Task: estimate the PBE result for Be2Zn3CdTe6 [P1].
Answer: directionally averaged hole effective mass (harmonic mean) 0.248 m0

Task: estimate the PBEsol result for NaLi3Nb4O12 [R3] (remark: doubtful).
Answer: directionally averaged hole effective mass (harmonic mean) 2.563 m0

Task: estimate the PBEsol result for Pb4HfTiSn2O12 [I4mm].
Answer: directionally averaged hole effective mass (harmonic mean) 0.760 m0

Task: estimate the PW91 result for CsRbB2C14 [Imm2].
Answer: directionally averaged hole effective mass (harmonic mean) 0.101 m0

Task: estimate the r²SCAN result for CaMgSe2 [P4/mmm].
Answer: directionally averaged hole effective mass (harmonic mean) 0.382 m0, Hill shear modulus 39.26 GPa, Young's modulus E in the Hill approximation 96.01 GPa, energy of mixing ΔE_mix (reference states: MgSe and CaSe, both in space group Fm-3m) 70.00 meV/atom, VRH Poisson's ratio 0.223 and v_L (polycrystal) 5.301 km s⁻¹

Task: estimate the PBEsol result for YScInN3 [P2/m] (remark: doubtful).
Answer: directionally averaged hole effective mass (harmonic mean) 0.413 m0

Q: What does r²SCAN give for Sn2Si2SSe7 [P1] (remark: doubtful)?
A: The directionally averaged hole effective mass (harmonic mean) is 0.739 m0.

Q: What does PBEsol give for TiAsCl [P3m1]?
A: The directionally averaged hole effective mass (harmonic mean) is 1.534 m0.

Q: What does r²SCAN give for Sn2PtSSe5 [Cm] (remark: doubtful)?
A: The directionally averaged hole effective mass (harmonic mean) is 0.609 m0.

Task: estimate the PBEsol result for LaYP2O8 [I-4m2] (remark: doubtful).
Answer: directionally averaged hole effective mass (harmonic mean) 3.360 m0

Task: estimate the PBEsol result for Mg4Zn4TeSe7 [Pm].
Answer: directionally averaged hole effective mass (harmonic mean) 0.452 m0

Task: estimate the PBEsol result for ordered GaP0.4As0.6 [Imm2].
Answer: directionally averaged hole effective mass (harmonic mean) 0.130 m0, Hill shear modulus 47.10 GPa, Young's modulus E in the Hill approximation 116.9 GPa, VRH Poisson's ratio 0.241 and empirical-model Hv 7.111 GPa